Calculated properties

PBEsol ΔSCF on r2SCAN+rVV10 geometries gives a C atom (in C11H19O2Ti; bonded to 3 C and Ti; one of 5 alike) of the adsorbed product of the step O-Ti(C5Me5)(OMe)2* + H2O → O-Ti(C5Me5)(OH)(OMe)* + MeOH (earlier: Ti(C5Me5)(OMe)3 binds at O-H and loses OMe as MeOH) on hydroxylated anatase TiO2(001) surface (4.7 terminal OH/nm²) (coverage = 0.78/nm2) (remark: its lab check passed, but had no case like this; the real surface's full reconstruction is left out; the product may have lower forms) a C 1s BE (vs. E_vac of the adsorbate-free surface, one-point calibration to experiment) of 290.40 eV.
LAK on r2SCAN geometries gives an O atom (bonded to 3 In and 1 Zn; 3.69 Å from the defect) at an O vacancy with one H 3.6 Å away (charge -1; as H on metal; the missing O was bonded to 2 In and 1 Zn; the metals nearest to the vacant site are In at 1.6 Å, In at 2.1 Å, In at 2.2 Å, Zn at 2.6 Å and Zn at 3.1 Å) in amorphous In-Ga-Zn oxide (In:Ga:Zn = 3:1:1) (remark: such values missed their lab check; a learned potential made the glass; it may ionize in a larger cell; metals trap two of the electrons, and in HSE06 such forms are almost never as stable as charge +1) an electric quadrupole coupling constant C_Q of the O-17 nucleus of 2.80 MHz.
r²SCAN gives the (11-20) MoP surface [P-6m2] (WC-type, 16.2 Å thick, relaxed p(1×1) cell, d(cut) = 1.62 Å, Mo-P mixed outer layer on both sides, Mo at 0.37 Å below the surface-most atom) (remark: r2SCAN probably overstates the clean faces' magnetism; may depend on the slab's thickness) a vertical shift from the bulk lattice site (positive towards the vacuum) of -0.23 Å, an in-plane displacement from the bulk position of 0.17 Å, a Bader charge of 0.72 e, a nearest Mo–P separation of 2.397 Å and a magnetic moment on the atom of 1.15 Bohr magnetons.
DD-PBE0 on HSE06 geometries predicts that the fluorine-lithium pair (F_O–Li_Ga) in beta-Ga2O3 [C2/m] (charge +1, spin 1, on the Ga site with 4 O at a mean 1.84 Å and the O site with 3 Ga at a mean 1.91 Å, about Cs symmetry, nucleus: Li with 3 O at 1.83 to 1.93 Å and 1 F at 1.88 Å, part of the defect, 1.93 Å from the atom with the most spin) has a ⁷Li isotropic hyperfine coupling constant of -3.06 MHz, a dipolar HFCC A_dip of ⁷Li (A∥ = A_iso + 2A_dip) of -1.25 MHz, a ⁷Li quadrupolar coupling constant CQ of 0.16 MHz and a Voronoi spin population of the atom of -0.005 electrons.
rev-vdW-DF2 predicts that an ordered monolayer of the carboxylic acid C13H26O2 (R-COOH → RCOO* + ½ H2, R = dodecyl) on bare Ti(0001) surface (areal density 3.85 nm⁻², 2-molecule supercell) (remark: this kind of calculation missed its lab check; r2SCAN+rVV10's magnetism here may be an artefact; a carboxylate has bent over, and binds through its carbon too; without spin, though the layer may be magnetic) has a molecular layer thickness, taken as the vertical distance from the uncoated surface's top atom to the layer's top atom, H not counted of 12.5 Å.
ωB97M-V/C-PCM//B3LYP-D4 gives the aqueous cleavage of the Si-Ge bond of SiH2(GeH3)-GeH3 (a cluster model of SiGe) by F⁻ (4 further explicit waters, etchant at 1 mol/L, associative path) (remark: this method missed its lab check; ωB97M-V's barriers for Ge and SiGe are far above those from measured etch rates) an overall free-energy barrier ΔG‡ (25 °C, largest climb from the reactants or any earlier minimum) of 66.6 kJ/mol and a log10 k (Eyring, per bond, k in s⁻¹, 25 °C, 1 M etchant) of 1.1.
r²SCAN gives an isolated 1.01 nm thick (110) slab of AlNb3 [Pm-3n] (11-atomic-layer slab, Nb-terminated on both sides, unrelaxed spacing of 0.92 Å to the subsurface Al layer) (remark: magnetic here, unlike the bulk, perhaps spuriously; functionals differ widely on its moments; another spin state competes) a highest atom-resolved magnetic moment of 0.14 Bohr magnetons, a minimum local magnetic moment (negative if antiparallel to the largest) of 0.00 Bohr magnetons and a summed site magnetic moments Σm_i per 22-atom cell of 1.40 Bohr magnetons.
LC-ωPBE-D3(BJ)/SMD//B3LYP-D4 gives the aqueous cleavage of the Si-N bond of Si(NH2)(OH)2-N(SiH3)2 (a cluster model of silicon nitride) by water (helped by NH3) (3 further explicit waters, etchant at 1 mol/L, associative path) (remark: this method missed its lab check) a G_rel of the reactant complex (RC) at 25 °C, with the infinitely separated reactants set to zero of 10.8 kJ/mol, a Gibbs energy of activation for TS1 measured from the separated reactants (Si-O formation and H transfer, 25 °C) of 53.4 kJ/mol, a ΔG for forming the first intermediate, an adduct, from the separate reactants at 25 °C of 49.3 kJ/mol, a relative free energy of the second transition structure (H transfer) at 25 °C, with the sum of the isolated reactants set to zero of 61.2 kJ/mol, a relative Gibbs energy of the adduct INT2 (25 °C, separated reactants as zero) of 6.6 kJ/mol and a relative Gibbs energy of intermediate 3 (adduct, 25 °C, separated reactants = 0) of 59.5 kJ/mol.
rev-vdW-DF2//r2SCAN+rVV10 predicts that ZrCp(NMe2)3 adsorbed on GaN(0001), with NH2 on three in four of the top Ga atoms and NH3 on the rest (undissociated, 0.95 molecules/nm²) (remark: not checked against measurements; the slab has an unscreened polarization field) has an adsorption energy, negative when adsorption is favourable of -0.65 eV.
optB88-vdW//rev-vdW-DF2 gives the reaction RuCp2* + H* → Ru(Cp)* + CpH* on Al-terminated RuAl(100) precovered with 16.1 H per nm² (cell cross-section 1.61 nm^2) (remark: the same calculation in rev-vdW-DF2 missed its lab check on clean surfaces' barriers; the clean surface's value is doubtful; DFT didn't follow the whole path; it binds differently on the clean surface; the clean surface's cell may differ in width) a TS energy shift, covered minus clean surface, gas-referenced of -1.49 eV.
r2SCAN+rVV10 predicts that a surface N atom (bonded to 2 Si, and to Si of the adsorbate; 0.2 Å below the adsorbate-free surface's top heavy atom) beside intact adsorbed Si(OEt)4 on bare (0001)-oriented β-Si3N4 surface (coverage = 0.67/nm2) (remark: the surface is metastable, as it has a lower form; partly dissociated, with a bond stretched by over 18%) has a smallest bonded N–Si distance of 1.72 Å, a longest N–Si bond length of 1.75 Å and a substrate–adsorbate bond distance d(N–Si) of 1.75 Å.
harmonic transition-state theory on optB88-vdW//rev-vdW-DF2 predicts that the reaction Ni(EtCp)2* + H* → Ni(EtCp)* + EtCpH* on Al-terminated Ni2Al3(10-11) (EtCpH: 1-ethylcyclopentadiene) (remark: the same calculation in rev-vdW-DF2 missed its lab check on barriers; the path may rise further; only an estimate, as no saddle converged) has a log10 of the site-normalized forward rate constant in s⁻¹ at unit coverages, 200 °C of 2.0, a log10 of the site-normalized forward rate constant in s⁻¹ at unit coverages, 300 °C of 3.9, a log10 of the site-normalized forward rate constant in s⁻¹ at unit coverages, 400 °C of 5.1 and a log10 of the reverse rate constant in s⁻¹ at 300 °C, per site at unit coverages of -20.2.
ωB97M-V/SMD//B3LYP-D4 with no outer waters gives the aqueous conversion of [Zn(C10H8N2)(H2O)4]²⁺ (octahedral, singlet, ligand bound by 2 ring N) to [Zn(C10H8N2)(H2O)3]²⁺ (trigonal bipyramidal, singlet, ligand bound by 2 ring N) (balanced by liquid water; ligand, in any protonation state: 2,2′-bipyridine) (remark: not checked against measurements) a standard-state Gibbs free energy change (25 °C) of 7.6 kJ/mol.
r2SCAN molecular dynamics predicts that one impact of a neutral 50 eV Ar atom on bare m-HfO2(-111) surface (incidence angle 30° to the normal, impact parameters 1.97 Å (O, 1.0 Å below the top) and 0.48 Å (Hf, 1.5 Å below the top), 0 K, depth zero at the highest host atom, positive inward, negative outward) (remark: one trajectory, not a mean) has a shortest projectile–atom distance in the 27.9 fs snapshot of 1.42 Å, a shortest projectile–atom distance in the 40.9 fs snapshot of 2.47 Å, a shortest projectile–atom distance in the 52.3 fs snapshot of 3.50 Å, a shortest projectile–atom distance in the 58 fs snapshot of 3.80 Å and a shortest projectile–atom distance in the 69.4 fs snapshot of 4.52 Å.
r2SCAN+rVV10 gives the reaction N-H* + BCl3 → N-BCl2* + HCl (first ligand exchange) on α-cristobalite SiO2(101) slab with 4.9 surface NH2 sites per nm² (slab area 1.63 nm² per cell) (remark: this method missed its lab check on barriers; the surface is metastable, as it has a lower form) an activation energy from the adsorbed state of 0.62 eV, a saddle-point energy relative to the reactant asymptote of -0.98 eV, an Ea,rev (from adsorbed products) of 0.20 eV and a largest energy rise from any state to any later state along the reaction coordinate, including product desorption of 1.01 eV.
r2SCAN+rVV10 predicts that 1H-MoS2 monolayer (free-standing) with one upper-face S replaced by O, plus one Br atom (landing geometry for approach from above) (remark: within the noise) has a highest harmonic vibrational frequency of the guest (sheet fixed) of 77 cm-1, a 2nd highest harmonic vibrational frequency of the guest (sheet fixed) of 44 cm-1 and a guest harmonic frequency ω (mode 3 in descending order, sheet held stationary) of 33 cm-1.
HSE06 gives Mg on Ga's site next to Mg on Ga's site in zinc-blende GaP [F-43m] (charge -1, spin 1/2, about C2v symmetry, nucleus: Mg with 4 P at 2.45 to 2.49 Å, part of the defect, 2.49 Å from the atom with the most spin, mean of 2 alike) (remark: probably depends on the cell's size; the isotropic part lacks core polarization) a magnesium-25 hyperfine interaction along the principal axis of weakest coupling of 1.14 MHz, a ²⁵Mg principal hyperfine coupling constant of intermediate magnitude of 4.37 MHz and a largest-magnitude principal value of the ²⁵Mg hyperfine tensor of 4.39 MHz.
PBEsol gives Ir54Ta36N10 with an amorphous structure (melted and then quenched) (remark: a learned potential made the glass) a dens. of 18.7 g/cc.
rev-vdW-DF2 predicts that the band of the antisymmetric Ru-C stretch of CH bonded to two C and Ru (mixed with the skeletal bend at CH bonded to two C and Ru; the higher in wavenumber of 2 such; one mode per cell) at the reacting site after the step RuCp2 → C10H9Ru* + H* (RuCp2 dissociates at a C-H bond of a ring) on (2×2)-O/Ru(0001), 0.25 ML in hcp hollow sites (supercell cross-section 1.0 nm²) (remark: not checked against measurements; the product may have lower forms) has an absolute IR intensity A per cell (E-field perpendicular to the surface) of 0.1 km/mol.
r2SCAN+rVV10//rev-vdW-DF2 gives the surface reaction AlH(CH3)* → AlH* + CH3* on θ-phase CuAl2(101) (Al/Cu termination) (remark: this method puts whole depositions too far uphill) a surface reaction energy ΔE, each adsorbate in its own cell of 0.09 eV.
TASK gives an O vacancy near the interface of amorphous La2O3 on amorphous SiO2 (0.3 Å into the amorphous SiO2 from interface 1) (remark: one site in one model; a metastable level in HSE06; the same calculation in HSE06 missed its lab check) a thermodynamic transition level ε(+2/+1) relative to the valence band maximum of amorphous La2O3 of 2.41 eV and a thermodynamic transition level ε(+1/0) relative to the valence band maximum of amorphous La2O3 of 1.84 eV.
r²SCAN predicts that ZnO (space group P63mc) doped with 1.2×10²¹ cm⁻³ Ce (2.78% of the Zn sublattice) (periodic array of neutral dopants, undoped r2SCAN lattice, site symmetry m, no SOC) (remark: not checked against measurements; another form is close in energy, and other methods may prefer it) has a proportion of the CBM wavefunction residing on Ce of 1.7 % and a CBM spin splitting (minority − majority) of 0.010 eV.
r2SCAN ΔSCF on r2SCAN+rVV10 geometries gives a Cl atom (bonded to B, and to Cu of the surface; one of 2 alike) of intact adsorbed BCl3 on bare Cu(100) (coverage 0.99 per nm²) (remark: not checked against measurements) a Cl 2p3/2 binding energy shift relative to Cl bonded to B in gas-phase BCl3 (work function of the adsorbate-free surface added) of -3.08 eV, a Cl 2p3/2 BE shift, initial-state part (adsorbate-free surface WF added, reference: Cl bonded to B in gas-phase BCl3) of -0.10 eV and a Cl 2p3/2 BE shift due to final-state effects, referenced to Cl bound to B in BCl3 vapor (WF of the adsorbate-free surface added to the BE) of -2.98 eV.
r2SCAN ΔSCF on r2SCAN+rVV10 geometries predicts that a surface Co atom (bonded to 9 Co, and to Ti of the adsorbate; 0.1 Å below the adsorbate-free surface's top heavy atom) beside the adsorbed product of the step TiCl4 → TiCl3* + Cl* on clean Co(0001) surface (coverage = 1.19/nm2) (remark: its lab check passed, but had no case like this; the product may have lower forms; about the mean of a spin-split line) has a cobalt 2p3/2 core-electron binding energy shift (ΔCEBE) from the same level in the substrate of 0.17 eV, a Co 2p3/2 initial-state shift vs. the substrate line of -0.08 eV and a relaxation contribution to the Co 2p3/2 chemical shift with respect to the substrate peak of 0.25 eV.
r²SCAN predicts that Cr substituting for Al at a mixed (a+c) threading dislocation in AlN [P63mc] (1/3⟨11-23⟩(1-100) slip system, dislocation line along [0001], lowest-energy core configuration found, 1 defect per 10.0 Å of dislocation length) has a distance between chromium and its closest atom in the bulk, charge 0 of 1.96 Å, a Lowdin charge of Cr, bulk defect in charge state 0 of 1.32 e, a Hirshfeld moment on the Cr atom in the bulk crystal (q = 0) of 2.60 Bohr magnetons and a relaxation volume in the bulk, charge state 0 of 2.9 Å³.
HSE06 gives a regular Si-Si bond with added 2 H near the interface of SiO2 on relaxed Si0.5Ge0.5(001) (0.7 Å from interface 2 on the Si0.5Ge0.5 side) (remark: one site in one model; this method missed its lab check) an isotropic hyperfine coupling constant A_iso of the 29Si nucleus with the most spin density, charge state +1 of -356.6 MHz.
B2GP-PLYP-D3(BJ)//ωB97X-D3(BJ) gives the gas-phase dissociative ionization e⁻ + WCl5(NMe3) → WCl4(NMe3) + Cl⁺ + 2 e⁻ (remark: not checked against measurements) a reaction threshold energy from thermochemistry at 0 K of 15.52 eV.
r2SCAN+rVV10 gives an Os monomer on Rh(100) (remark: this method missed its lab check on barriers; the program warned about an electronic state) an activation energy for adatom hopping along the easiest direction of 1.379 eV and a surface exchange barrier of 0.730 eV.
RPBE//r2SCAN+rVV10 gives the reaction HCl(g) → Cl(surface) + 1/2 H2(g) on Cl/ZrN(100) with 19.1 Cl atoms nm⁻² adsorbed on the originally clean surface (0.84 nm^2 surface supercell) (remark: not checked against measurements; a rebuilt layer, which a real surface needn't reach; its electronic state is in doubt; the slab may be too thin) a ΔEr averaged over coverage from 0 to this value of -0.84 eV.
harmonic transition-state theory on optB88-vdW//rev-vdW-DF2 gives Ti(CH3)Cl3(ads) → Ti(CH3)Cl2(ads) + Cl(ads) on TiSi2(111) (C54 phase, Si termination, H precoverage 17.6 nm⁻²) (cell cross-section 1.36 nm^2) (remark: the same calculation in rev-vdW-DF2 missed its lab check on clean surfaces' barriers; the surface itself rearranges; the layer rearranges into a higher form than its reference, and a lower one may exist; it may split as it lands; the layer has a lower arrangement that the search missed; the barrier may be far too high, as the path may not begin at the reactant's lowest pose; the saddle has no imaginary mode on a rigid slab; the search may have missed a lower arrangement of the layer; may include a further rebuilding of the surface; may be too fast, as any rise to the separated fragments isn't counted) a decadic logarithm of the forward rate coefficient in s⁻¹ at 200 °C of 5.1, a decadic logarithm of the forward rate coefficient in s⁻¹ at 300 °C of 6.7 and a decadic logarithm of the forward rate coefficient in s⁻¹ at 400 °C of 7.8.
scalar-relativistic PBE0 gives a pair of neutral Lu and Hg atoms in vacuum (lowest electronic state found, head-on collision, vs. center-of-mass energy) (remark: not checked against measurements) a distance of closest approach r0 at E = 1000 eV of 0.769 Å and a distance of closest approach r0 at E = 3000 eV of 0.583 Å.
r²SCAN predicts that oxygen vacancy with incorporated sulfur near the interface between amorphous SiO2 and the amorphous InGaZnO4 beneath it (at a depth of 1.6 Å in amorphous SiO2 from interface 1) (remark: one site in one model; not checked against measurements) has an energy required to remove the S atom to a free neutral atom at fixed defect charge 0 of 5.26 eV, an energy released on binding a free S atom, with the Fermi level at the valence-band maximum of amorphous InGaZnO4 of 0.83 eV, a binding energy Eb referenced to an isolated S atom, positive for a bound state, for the Fermi level at the middle of the amorphous InGaZnO4 band gap of 2.34 eV and a binding energy of S relative to a free S atom (positive if bound), Fermi level at the CBM of amorphous InGaZnO4 of 3.85 eV.